Simulation summary

In substituting for Pb (site 1 of 6) in Pb6SSe2Te3 [P3m1] (1 in 18) was studied in r2SCANh, where its calculated occupied-unoccupied gap equals 0.364 eV, its total spin magnetic moment of the cell equals 1 μ_B and its largest local magnetic moment (spin contribution) equals 0.254 μ_B.